Crystal & Symmetry & Case & Method & Result \\
\hline
AlZn$_{8}$Mg$_{7}$OF$_{31}$ & Cm & - & r2SCAN+rVV10 & bulk modulus B$_{0}$ 115 GPa \\
B$_{10}$O$_{9}$N$_{4}$ & P$\bar{6}$2m & - & DFT-r2SCAN & atomic volume 12.2 Å^3/atom \\
chalcostibite CuSbS$_{2}$ & - & - & r2SCAN+D4 & energy of exfoliation 42.8 meV Å⁻²; exfoliation energy excluding the vdW contribution 26.2 meV Å⁻² \\
V$_{2}$B$_{5}$ & C2/m & spin-unpolarized & DFT-r2SCAN & atomic volume 7.6 Å^3/atom \\
Hf$_{9}$N$_{4}$S$_{8}$(02$\bar{2}$1) surface & P$\bar{3}$m1 & - & DFT-r2SCAN & surface energy σ 0.99 J/m2 \\
Mo$_{2}$N$_{3}$(131) surface & Cmcm & - & DFT-PBEsol & surface energy σ 1.58 J/m2 \\
Sc$_{2}$La$_{3}$AsS$_{6}$ & Cmc2$_{1}$ & - & r2SCAN+rVV10 & elastic shear modulus 24 GPa; modulus of elasticity 65 GPa \\
Ta$_{4}$Se$_{9}$ & R3m & scheme: MBD-FI, parts: layers & HSE06+TS (on r2SCAN+D4's structures, with its gain from restacking) & exfoliation energy from HSE06 with the Tkatchenko–Scheffler correction 19.7 meV Å⁻² \\